Simulation summary

Formula & Symmetry & System & Theory & Remark & Result \\
\hline
monoclinic Y$_{4}$N$_{3}$F$_{3}$ & P2/m, No. 10 & - & PBE0@PBE & - & calculated direct band gap 3.052 eV \\
cubic Co$_{3}$Te$_{4}$ & Fd-3m, No. 227 & (001) plane strained biaxially by +1% & r²SCAN & - & density of electronic states g(E) within roughly 0.4 eV on either side of the Fermi level 0.602 states/eV per atom; spin polarization around the Fermi energy -33.83 %; largest local magnetic moment (spin contribution) 1.448 μ_B \\
rhombohedral BaLa$_{2}$FeO$_{6}$ & R-3, No. 148 & - & PET-OMat-S (machine-learned potential) & - & lowest zone-center optical phonon frequency (negative if imaginary) 40.01 cm-1 \\
TaNbN2 & C2 & +1% biaxial strain in the (010) plane, other dimensions held & PET-MAD-S 1.6 (machine-learned potential) & - & strain energy per atom 4.534 meV/atom; mean biaxial stress (tension positive) 6.237 GPa \\
cubic titanium disulfide & Fm-3m, No. 225 & keeping the ZrS$_{2}$ lattice & r²SCAN & doubtful & density of electronic states g(E) within roughly 0.2 eV on either side of the Fermi level 0.763 states/eV per atom \\
cubic Al$_{4}$Sb$_{3}$P & P-43m, No. 215 & +2% [111] uniaxial strain & GGA-PBEsol & - & lattice constant a 6.012 Å; ρ 3.855 g/cm3; ⟨d$_{NN}$⟩ 2.524 Å; shortest Al–neighbor distance in the first coordination shell 2.444 Å; distance from Al to its farthest first-shell neighbor 2.676 Å; ⟨ε$_{⊥}$⟩ -0.430 % \\
rhombohedral CrFe$_{3}$O$_{6}$ & R3, No. 146 & (0001) plane strained biaxially by -2% & GGA-PBE & - & largest local magnetic moment (spin contribution) 3.408 μ_B; strain energy per atom 8.569 meV/atom; mean biaxial stress (tension positive) -6.766 GPa \\
orthorhombic NbCSi & Fdd2, No. 43 & under 1.5 GPa pressure & GGA-PBE & - & density of electronic states g(E) within roughly 0.2 eV on either side of the Fermi level 0.447 states/eV per atom \\
trigonal WSnTe$_{4}$ & P3m1, No. 156 & - & rev-vdW-DF2 & - & volume 29.9 Å³/atom \\
monoclinic TiVO$_{4}$ & P2$_{1}$/c, No. 14 & - & r²SCAN & - & volume 10.1 Å³/atom \\
cubic CsRbHfCl$_{6}$ & F-43m, No. 216 & - & GGA-PBE & - & ρ 3.421 g/cm3; ⟨d$_{NN}$⟩ 2.747 Å; lattice constant a 10.58 Å; average distance from the Hf site to its 6 nearest neighbors 2.463 Å \\
hexagonal SnGe & P6$_{3}$mc, No. 186 & - & r²SCAN & - & energy relative to the Cm phase -46.53 meV/atom \\
monoclinic Zn$_{6}$SSe$_{5}$ & C2/m, No. 12 & - & PET-OMat-S (machine-learned potential) & - & lowest zone-center optical phonon frequency (negative if imaginary) -80.35 cm-1 \\
tetragonal BaLaGaO$_{4}$ & I4mm, No. 107 & - & PW91 & - & orientationally averaged effective hole mass (harmonic average) 1.596 mₑ \\
monoclinic Bi$_{4}$PO$_{4}$Cl & C2/m, No. 12 & (001) plane strained biaxially by -3% & GGA-PBE & - & lattice constant a 12.23 Å; unit-cell edge length b 3.768 Å; lattice parameter c 8.325 Å; ρ 8.563 g/cm3; ⟨d$_{NN}$⟩ 2.386 Å; shortest Bi–neighbor distance in the first coordination shell 2.219 Å \\
orthorhombic KLaTi$_{2}$O$_{6}$ & Amm2, No. 38 & - & GGA-PBEsol & - & lattice constant a 7.803 Å; unit-cell edge length b 5.498 Å; lattice parameter c 5.499 Å; ρ 5.206 g/cm3; ⟨d$_{NN}$⟩ 2.081 Å; shortest K–neighbor distance in the first coordination shell 2.737 Å \\
cubic PbSiGe$_{2}$ & F-43m, No. 216 & - & r²SCAN & doubtful: it includes the strain energy of another functional's geometry & configurational energy (P-4m2 ordering taken as zero) 23.13 meV/atom \\
orthorhombic Hg$_{2}$SSe & Amm2, No. 38 & keeping the Pb$_{2}$SSe lattice & rVV10 & - & ⟨v$_{F}$⟩ 2.740 10⁵ m/s \\
MoReSe4 & P-6m2 & at 3 GPa & r2SCAN+D3(BJ) & - & density of electronic states g(E) within roughly 0.2 eV on either side of the Fermi level 0.571 states/eV per atom \\
tetragonal SrCaMn$_{2}$Bi$_{4}$ & P4mm, No. 99 & +2.4% strain along the [100] axis, no transverse cell relaxation & PET-OMat-S (machine-learned potential) & not the ground state & strain energy per atom 3.454 meV/atom; uniaxial stress (tension positive) 1.538 GPa \\
monoclinic wolframite scandium niobate & - & - & GGA-PBEsol & - & Debye temperature Θ$_{D}$ from the average sound velocity 542.6 K \\
monoclinic ZrO2 & P21/c & +2.25% biaxial strain in the (001) plane, other dimensions held & DFT-LDA & - & orientationally averaged effective hole mass (harmonic average) 2.208 mₑ; strain energy per atom 18.86 meV/atom; mean biaxial stress (tension positive) 11.23 GPa \\
monoclinic GaAl$_{4}$P$_{5}$ & Cm, No. 8 & (001) biaxial strain, ε$_{∥}$ = +2%, ε$_{⊥}$ = 0 & GGA-PBEsol & - & orientationally averaged effective hole mass (harmonic average) 0.308 mₑ; strain energy per atom 9.661 meV/atom; mean biaxial stress (tension positive) 3.730 GPa \\
orthorhombic Cd$_{3}$CSe & Pmmm, No. 47 & - & DFT-LDA & - & volume 20.2 Å³/atom \\